Relaxed structures from a DFT study of CH3CH2CCH adsorbed on Co/Si-terminated CoSi2(110)

They can include metastable forms and reference structures, such as a clean host or a free molecule. Learned potentials proposed many of the starting structures, and made any amorphous part.

A slab (C4Co30H6Si60), relaxed in rev-vdW-DF2 with the first 54 atoms held:
100
Lattice="11.3475 0 0 -3.7825 10.6985 0 0 0 25" pbc="T T F"
Co 0 0 6
Si 6.935 0.446 6
Si 9.456 1.337 6
Co 5.043 1.783 6
Si 0.63 2.229 6
Si 3.152 3.12 6
Co -1.261 3.566 6
Si 5.674 4.012 6
Si 8.195 4.904 6
Co 3.783 5.349 6
Si -0.63 5.795 6
Si 1.891 6.687 6
Co -2.522 7.132 6
Si 4.413 7.578 6
Si 6.935 8.47 6
Co 2.522 8.915 6
Si -1.891 9.361 6
Si 0.63 10.253 6
Si 1.261 0.446 7.891
Co 8.195 0.892 7.891
Si 3.783 1.337 7.891
Si 6.304 2.229 7.891
Co 1.891 2.675 7.891
Si 8.826 3.12 7.891
Si 0 4.012 7.891
Co 6.935 4.458 7.891
Si 2.522 4.904 7.891
Si 5.043 5.795 7.891
Co 0.63 6.241 7.891
Si 7.565 6.687 7.891
Si -1.261 7.578 7.891
Co 5.674 8.024 7.891
Si 1.261 8.47 7.891
Si 3.782 9.361 7.891
Co -0.63 9.807 7.891
Si 6.304 10.253 7.891
Co 0 0 9.783
Si 6.935 0.446 9.783
Si 9.456 1.337 9.783
Co 5.043 1.783 9.783
Si 0.63 2.229 9.783
Si 3.152 3.12 9.783
Co -1.261 3.566 9.783
Si 5.674 4.012 9.783
Si 8.195 4.904 9.783
Co 3.783 5.349 9.783
Si -0.63 5.795 9.783
Si 1.891 6.687 9.783
Co -2.522 7.132 9.783
Si 4.413 7.578 9.783
Si 6.935 8.47 9.783
Co 2.522 8.915 9.783
Si -1.891 9.361 9.783
Si 0.63 10.253 9.783
Co 8.209 0.889 11.624
Co 6.943 4.457 11.62
Co 5.683 8.031 11.63
Co -0.662 9.797 11.643
Si 1.239 0.454 11.695
Si 3.78 1.31 11.657
Si 6.308 2.227 11.675
Co 1.897 2.698 11.705
Si 8.826 3.118 11.69
Si -0.028 4.004 11.698
Si 2.58 4.92 11.731
Si 5.049 5.797 11.7
Co 0.654 6.224 11.703
Si 7.57 6.685 11.699
Si -1.268 7.559 11.694
Si 1.242 8.487 11.657
Si 3.782 9.358 11.675
Si 6.315 10.253 11.695
Si 6.906 0.432 13.493
Si 9.402 1.309 13.549
Co 5.031 1.772 13.503
Si 0.554 2.217 13.48
Si 5.698 3.984 13.538
Si -0.697 5.759 13.483
Si 4.411 7.611 13.538
Si 6.899 8.455 13.543
Co 2.504 8.906 13.508
Si -1.91 9.355 13.514
Si 0.638 10.252 13.533
Si 3.15 3.102 13.593
Co 10.033 3.547 13.581
Si 8.13 4.884 13.556
Co 3.9 5.387 13.639
Si 1.87 6.691 13.599
Co 8.809 7.122 13.572
Co 7.544 10.693 13.581
C 2.377 5.579 15.03
C 2.866 4.259 15.074
H 2.496 6.148 15.967
H 4.249 3.066 16.228
C 3.372 3.714 16.399
H 1.974 2.042 16.514
H 3.708 4.553 17.035
C 2.281 2.911 17.116
H 1.388 3.53 17.292
H 2.644 2.542 18.086

A slab (C4Co30H6Si60), relaxed in rev-vdW-DF2 with the first 54 atoms held:
100
Lattice="11.3475 0 0 -3.7825 10.6985 0 0 0 25" pbc="T T F"
Co 0 0 6
Si 6.935 0.446 6
Si 9.456 1.337 6
Co 5.043 1.783 6
Si 0.63 2.229 6
Si 3.152 3.12 6
Co -1.261 3.566 6
Si 5.674 4.012 6
Si 8.195 4.904 6
Co 3.783 5.349 6
Si -0.63 5.795 6
Si 1.891 6.687 6
Co -2.522 7.132 6
Si 4.413 7.578 6
Si 6.935 8.47 6
Co 2.522 8.915 6
Si -1.891 9.361 6
Si 0.63 10.253 6
Si 1.261 0.446 7.891
Co 8.195 0.892 7.891
Si 3.783 1.337 7.891
Si 6.304 2.229 7.891
Co 1.891 2.675 7.891
Si 8.826 3.12 7.891
Si 0 4.012 7.891
Co 6.935 4.458 7.891
Si 2.522 4.904 7.891
Si 5.043 5.795 7.891
Co 0.63 6.241 7.891
Si 7.565 6.687 7.891
Si -1.261 7.578 7.891
Co 5.674 8.024 7.891
Si 1.261 8.47 7.891
Si 3.782 9.361 7.891
Co -0.63 9.807 7.891
Si 6.304 10.253 7.891
Co 0 0 9.783
Si 6.935 0.446 9.783
Si 9.456 1.337 9.783
Co 5.043 1.783 9.783
Si 0.63 2.229 9.783
Si 3.152 3.12 9.783
Co -1.261 3.566 9.783
Si 5.674 4.012 9.783
Si 8.195 4.904 9.783
Co 3.783 5.349 9.783
Si -0.63 5.795 9.783
Si 1.891 6.687 9.783
Co -2.522 7.132 9.783
Si 4.413 7.578 9.783
Si 6.935 8.47 9.783
Co 2.522 8.915 9.783
Si -1.891 9.361 9.783
Si 0.63 10.253 9.783
Co 8.208 0.89 11.612
Co 6.942 4.465 11.629
Co 0.603 6.234 11.637
Co 5.681 8.021 11.62
Si 1.231 0.438 11.698
Si 3.842 1.353 11.73
Si 6.314 2.23 11.698
Co 1.916 2.659 11.707
Si 8.831 3.12 11.698
Si -0.006 3.998 11.693
Si 2.504 4.922 11.657
Si 5.043 5.793 11.675
Si 7.573 6.689 11.695
Si -1.282 7.583 11.696
Si 1.261 8.446 11.668
Si 3.783 9.358 11.684
Co -0.631 9.827 11.706
Si 6.305 10.248 11.69
Si 6.982 0.428 13.53
Si 0.557 2.19 13.481
Si 5.678 4.042 13.549
Si 8.156 4.888 13.544
Co 3.771 5.34 13.506
Si -0.641 5.794 13.518
Si 1.899 6.677 13.53
Si 4.4 7.566 13.511
Co 2.511 8.914 13.522
Si -1.978 9.347 13.48
Si 9.39 1.322 13.558
Co 5.172 1.808 13.64
Si 3.145 3.123 13.59
Co 10.071 3.562 13.568
Co 8.805 7.126 13.58
Si 6.869 8.435 13.557
Si 0.624 10.254 13.571
Co 7.508 10.678 13.579
C 3.65 2.007 15.018
C 4.109 0.674 15.079
H 2.162 9.242 15.902
H 3.768 2.579 15.954
H 0.49 8.749 16.284
C 4.621 0.204 16.444
C 1.291 9.452 16.557
H 5.436 0.876 16.765
H 3.792 0.37 17.155
H 1.608 9.226 17.587

A slab (C4Co30H6Si60), relaxed in rev-vdW-DF2 with the first 54 atoms held:
100
Lattice="11.3475 0 0 -3.7825 10.6985 0 0 0 25" pbc="T T F"
Co 0 0 6
Si 6.935 0.446 6
Si 9.456 1.337 6
Co 5.043 1.783 6
Si 0.63 2.229 6
Si 3.152 3.12 6
Co -1.261 3.566 6
Si 5.674 4.012 6
Si 8.195 4.904 6
Co 3.783 5.349 6
Si -0.63 5.795 6
Si 1.891 6.687 6
Co -2.522 7.132 6
Si 4.413 7.578 6
Si 6.935 8.47 6
Co 2.522 8.915 6
Si -1.891 9.361 6
Si 0.63 10.253 6
Si 1.261 0.446 7.891
Co 8.195 0.892 7.891
Si 3.783 1.337 7.891
Si 6.304 2.229 7.891
Co 1.891 2.675 7.891
Si 8.826 3.12 7.891
Si 0 4.012 7.891
Co 6.935 4.458 7.891
Si 2.522 4.904 7.891
Si 5.043 5.795 7.891
Co 0.63 6.241 7.891
Si 7.565 6.687 7.891
Si -1.261 7.578 7.891
Co 5.674 8.024 7.891
Si 1.261 8.47 7.891
Si 3.782 9.361 7.891
Co -0.63 9.807 7.891
Si 6.304 10.253 7.891
Co 0 0 9.783
Si 6.935 0.446 9.783
Si 9.456 1.337 9.783
Co 5.043 1.783 9.783
Si 0.63 2.229 9.783
Si 3.152 3.12 9.783
Co -1.261 3.566 9.783
Si 5.674 4.012 9.783
Si 8.195 4.904 9.783
Co 3.783 5.349 9.783
Si -0.63 5.795 9.783
Si 1.891 6.687 9.783
Co -2.522 7.132 9.783
Si 4.413 7.578 9.783
Si 6.935 8.47 9.783
Co 2.522 8.915 9.783
Si -1.891 9.361 9.783
Si 0.63 10.253 9.783
Co 8.23 0.895 11.599
Si 2.482 4.929 11.631
Si 5.057 5.84 11.629
Co 0.605 6.262 11.64
Co 5.678 8.049 11.626
Co -0.653 9.789 11.604
Si 1.25 0.426 11.702
Si 3.814 1.308 11.71
Si 6.304 2.191 11.708
Co 1.929 2.665 11.742
Si 8.851 3.117 11.701
Si 0.002 4.014 11.689
Co 6.912 4.431 11.735
Si 7.564 6.69 11.695
Si -1.301 7.575 11.715
Si 1.267 8.49 11.69
Si 3.769 9.37 11.69
Si 6.331 10.264 11.712
Co 3.77 5.396 13.42
Si 7.096 0.447 13.534
Si 0.582 2.193 13.506
Si 8.243 4.929 13.504
Si -0.622 5.808 13.532
Si 1.911 6.744 13.515
Si 4.382 7.621 13.535
Si 6.88 8.439 13.543
Si 0.515 10.156 13.543
Si 9.434 1.319 13.565
Co 5.133 1.564 13.616
Si 3.178 3.172 13.607
Co -1.24 3.573 13.573
Si 5.623 4.025 13.601
Co 8.801 7.148 13.592
Co 2.498 8.989 13.582
Si -1.858 9.382 13.564
Co 7.564 10.674 13.588
C 4.059 2.44 15.105
C 5.406 2.913 15.133
H 3.631 1.849 15.922
H 7.373 2.685 15.963
C 6.331 2.776 16.312
H 6.478 4.913 16.732
H 6.092 1.844 16.857
C 6.21 3.982 17.255
H 5.181 4.089 17.628
H 6.882 3.869 18.118

A slab (C4Co30H6Si60), relaxed in rev-vdW-DF2 with the first 54 atoms held:
100
Lattice="11.3475 0 0 -3.7825 10.6985 0 0 0 25" pbc="T T F"
Co 0 0 6
Si 6.935 0.446 6
Si 9.456 1.337 6
Co 5.043 1.783 6
Si 0.63 2.229 6
Si 3.152 3.12 6
Co -1.261 3.566 6
Si 5.674 4.012 6
Si 8.195 4.904 6
Co 3.783 5.349 6
Si -0.63 5.795 6
Si 1.891 6.687 6
Co -2.522 7.132 6
Si 4.413 7.578 6
Si 6.935 8.47 6
Co 2.522 8.915 6
Si -1.891 9.361 6
Si 0.63 10.253 6
Si 1.261 0.446 7.891
Co 8.195 0.892 7.891
Si 3.783 1.337 7.891
Si 6.304 2.229 7.891
Co 1.891 2.675 7.891
Si 8.826 3.12 7.891
Si 0 4.012 7.891
Co 6.935 4.458 7.891
Si 2.522 4.904 7.891
Si 5.043 5.795 7.891
Co 0.63 6.241 7.891
Si 7.565 6.687 7.891
Si -1.261 7.578 7.891
Co 5.674 8.024 7.891
Si 1.261 8.47 7.891
Si 3.782 9.361 7.891
Co -0.63 9.807 7.891
Si 6.304 10.253 7.891
Co 0 0 9.783
Si 6.935 0.446 9.783
Si 9.456 1.337 9.783
Co 5.043 1.783 9.783
Si 0.63 2.229 9.783
Si 3.152 3.12 9.783
Co -1.261 3.566 9.783
Si 5.674 4.012 9.783
Si 8.195 4.904 9.783
Co 3.783 5.349 9.783
Si -0.63 5.795 9.783
Si 1.891 6.687 9.783
Co -2.522 7.132 9.783
Si 4.413 7.578 9.783
Si 6.935 8.47 9.783
Co 2.522 8.915 9.783
Si -1.891 9.361 9.783
Si 0.63 10.253 9.783
Co 8.209 0.889 11.625
Co 6.945 4.456 11.618
Co 5.684 8.032 11.63
Co -0.663 9.797 11.644
Si 1.238 0.455 11.697
Si 3.778 1.311 11.656
Si 6.308 2.227 11.675
Co 1.895 2.699 11.704
Si 8.828 3.118 11.691
Si -0.029 4.003 11.7
Si 2.581 4.92 11.73
Si 5.052 5.797 11.698
Co 0.654 6.224 11.703
Si 7.57 6.685 11.7
Si -1.269 7.559 11.694
Si 1.241 8.487 11.656
Si 3.783 9.358 11.675
Si 6.315 10.253 11.696
Si 6.903 0.431 13.492
Si 9.402 1.31 13.547
Co 5.029 1.773 13.502
Si 0.557 2.217 13.486
Si 5.702 3.984 13.538
Si -0.697 5.759 13.484
Si 4.412 7.61 13.538
Si 6.899 8.453 13.545
Co 2.505 8.904 13.507
Si -1.913 9.353 13.512
Si 0.641 10.252 13.532
Si 3.143 3.104 13.598
Co 10.034 3.547 13.582
Si 8.128 4.882 13.558
Co 3.904 5.385 13.634
Si 1.873 6.687 13.596
Co 8.809 7.121 13.573
Co 7.543 10.693 13.582
C 2.389 5.582 15.029
C 2.874 4.262 15.082
H 2.51 6.172 15.95
H 4.09 2.851 16.154
C 3.425 3.701 16.391
H 5.004 5.156 16.75
H 2.569 3.259 16.935
C 4.169 4.685 17.293
H 3.518 5.484 17.674
H 4.582 4.156 18.163

A slab (C4Co30H6Si60), relaxed in rev-vdW-DF2 with the first 54 atoms held:
100
Lattice="11.3475 0 0 -3.7825 10.6985 0 0 0 25" pbc="T T F"
Co 0 0 6
Si 6.935 0.446 6
Si 9.456 1.337 6
Co 5.043 1.783 6
Si 0.63 2.229 6
Si 3.152 3.12 6
Co -1.261 3.566 6
Si 5.674 4.012 6
Si 8.195 4.904 6
Co 3.783 5.349 6
Si -0.63 5.795 6
Si 1.891 6.687 6
Co -2.522 7.132 6
Si 4.413 7.578 6
Si 6.935 8.47 6
Co 2.522 8.915 6
Si -1.891 9.361 6
Si 0.63 10.253 6
Si 1.261 0.446 7.891
Co 8.195 0.892 7.891
Si 3.783 1.337 7.891
Si 6.304 2.229 7.891
Co 1.891 2.675 7.891
Si 8.826 3.12 7.891
Si 0 4.012 7.891
Co 6.935 4.458 7.891
Si 2.522 4.904 7.891
Si 5.043 5.795 7.891
Co 0.63 6.241 7.891
Si 7.565 6.687 7.891
Si -1.261 7.578 7.891
Co 5.674 8.024 7.891
Si 1.261 8.47 7.891
Si 3.782 9.361 7.891
Co -0.63 9.807 7.891
Si 6.304 10.253 7.891
Co 0 0 9.783
Si 6.935 0.446 9.783
Si 9.456 1.337 9.783
Co 5.043 1.783 9.783
Si 0.63 2.229 9.783
Si 3.152 3.12 9.783
Co -1.261 3.566 9.783
Si 5.674 4.012 9.783
Si 8.195 4.904 9.783
Co 3.783 5.349 9.783
Si -0.63 5.795 9.783
Si 1.891 6.687 9.783
Co -2.522 7.132 9.783
Si 4.413 7.578 9.783
Si 6.935 8.47 9.783
Co 2.522 8.915 9.783
Si -1.891 9.361 9.783
Si 0.63 10.253 9.783
Co 1.883 2.676 11.62
Co 0.617 6.244 11.624
Co 5.705 8.034 11.643
Co -0.64 9.8 11.631
Si 1.256 0.447 11.699
Co 8.172 0.909 11.703
Si 3.776 1.335 11.7
Si 6.245 2.212 11.731
Si 8.854 3.128 11.698
Si -0.001 4.014 11.69
Co 6.929 4.435 11.704
Si 2.518 4.906 11.675
Si 5.046 5.823 11.657
Si 7.586 6.679 11.695
Si -1.272 7.578 11.695
Si 1.262 8.473 11.675
Si 3.802 9.344 11.657
Si 6.312 10.271 11.694
Si 9.523 1.373 13.483
Si 3.128 3.149 13.538
Si 8.272 4.915 13.48
Co 3.795 5.361 13.503
Si -0.577 5.823 13.548
Si 1.92 6.701 13.492
Si 4.406 7.579 13.534
Si 6.953 8.475 13.514
Co 2.539 8.925 13.508
Si -1.857 9.376 13.543
Si 0.633 10.22 13.538
Co 0.017 0.01 13.572
Si 6.956 0.441 13.599
Co 4.926 1.746 13.639
Si 0.695 2.248 13.555
Co -1.207 3.585 13.58
Si 5.676 4.03 13.592
Co -2.501 7.138 13.581
C 6.449 1.554 15.029
C 5.962 2.875 15.073
H 6.331 0.986 15.966
H 4.586 4.076 16.229
C 5.459 3.421 16.398
H 6.87 5.083 16.515
H 5.117 2.585 17.033
C 6.556 4.216 17.116
H 7.444 3.59 17.292
H 6.195 4.586 18.087
